Task: estimate the transition-state theory on r2SCAN+rVV10 result for the etch step (*Si)SiBr3 → *SiBr + SiBr2(g) (SiBr2 leaving; once the site has reacted with 2 HBr) on Si(100)-(2×1) slab fully Br-capped at the dimers, one Br per dimer atom (1.18 nm^2 surface supercell) (remark: this method missed its lab check on barriers; includes the strain of a crowded layer).
Answer: log10 of the rate constant of crossing the barrier in s⁻¹ (25 °C) -7.3, log10 of the rate constant of crossing the barrier in s⁻¹ (250 °C) 1.6 and log10 of the rate constant of crossing the barrier in s⁻¹ (600 °C) 6.4